* BaPb4Te2S3 (Imm2): PET-OMat-S (machine-learned potential) heat of formation -0.74 eV atom⁻¹